DFT results

When a (001) slab of yttrium ruthenium silicide (YRu₂Si₂) (space group I4/mmm) is calculated with r2SCAN, the E_vac − EF is 2.40 eV.
When KAgCa2Cl6 (space group Pmmn) is calculated with r2SCAN+rVV10, the volume per atom is 25.1 Å3/atom.